At the DFT (r2SCAN) level, a (101̄0)-oriented AgAsSeO₆ surface [P312, no. 149] (outermost layer Se, subsurface 2 O, from the bulk band edges) shows a conduction band minimum below the vacuum level of 5.66 eV.
At the DFT (r2SCAN) level, the (100) surface of Sr3Pt4Si2 [C2/m] (ending in half a plane of Sr over Sr and PtSi) shows an electron work function of 2.32 eV.
According to r2SCAN with HSE06 band edges, F on Se's site in Cu2TiSe3 [C2/m] (site 4i at 0.09 0 0.84) (remark: further charges may be stable) has a (0/+1) donor level above the valence band of 0.74 eV and a (0/+1) donor level below the conduction band of 0.10 eV.
At the r2SCAN with HSE06 band edges level, a vacant O site (Va_O) in SrSc₂(SeO₃)₄ [P1̄, no. 2] (most favourable growth environment for this defect, position 2i, (x, y, z) = (0.15, 0.65, 0.9)) (remark: further charges may be stable) shows a formation energy in the +2 charge state with the Fermi level at the valence band maximum of -2.52 eV, a formation energy in the +1 charge state with the Fermi level at the valence band maximum of -0.56 eV and a formation energy in the 0 charge state with the Fermi level at the valence band maximum of 1.93 eV.